DFT results

compound	case	theory	remark	result
monoclinic ZrO₂	Cl_O-V_O associate, -1 charge state, on the oxygen site with 3 zirconium neighbors between 2.05 and 2.16 Å	r2SCAN	such values missed their lab check	initial-state O 1s core-level binding energy shift relative to the pristine crystal for an atom 2.5 Å from the defect center 0.09 eV; initial-state O 1s core-level binding energy shift relative to the pristine crystal for an atom 2.7 Å from the defect center -0.07 eV; initial-state O 1s core-level binding-energy shift relative to the perfect crystal (single atom 2.8 Å from the defect center, lower value of the 2 inequivalent sites at that distance) -0.16 eV; initial-state chemical shift of the oxygen 1s binding energy, referenced to the perfect lattice, for the atom with the higher value of 2 distinct kinds lying 2.8 Å from the centre of the defect -0.08 eV; initial-state O 1s core-level binding-energy shift relative to the perfect crystal (single atom 3.1 Å from the defect center, lower value of the 2 inequivalent sites at that distance) -0.29 eV; initial-state chemical shift of the oxygen 1s binding energy, referenced to the perfect lattice, for the atom with the higher value of 2 distinct kinds lying 3.1 Å from the centre of the defect 0.05 eV
amorphous Ga-Zn oxide (Ga:Zn = 1:2)	Zn atom (bonded to 4 O; to 5 O without the defect; 2.27 Å from the defect) at an O vacancy holding one H (charge +1; as H on metal; the missing O was bonded to 1 Ga and 3 Zn; nearest metals Zn at 1.7 Å, Zn at 2.3 Å, Zn at 2.5 Å, Zn at 2.6 Å and Ga at 3.3 Å)	LAK on r²SCAN geometries	such values missed their lab check; a learned potential made the glass; includes a lasting rearrangement of the glass	zinc-67 quadrupolar coupling C_Q 17.1 MHz
antipolar o-HfO₂ (Pbca) with 6.25% La cation substitution compensated by 1.56% vacancies on the O sublattice	Hf₃₀La₂O₆₃ SQS supercell, one configuration, matched to the polar phase's (111) plane at +1% biaxial strain, own lowest-energy orientation	r²SCAN+rVV10	not checked against measurements	short lattice constant of the pseudocubic cell 5.044 Å; median of the three pseudocubic lattice parameters 5.106 Å; longest pseudocubic lattice parameter 5.272 Å
Ge(001)-2x1:Cl	reaction Ge2H6(g) + Cl* → GeH3* + GeH3Cl(g) (exchange with a surface group; the two bonds swap partners) at a surface Ge atom, lateral cell area of 2.56 nm²	r²SCAN+rVV10	not checked against measurements; a higher saddle may lie on the way; the saddle covers only a later part of the step; the saddle covers only part of the step	reverse activation energy from the adsorbed products 2.25 eV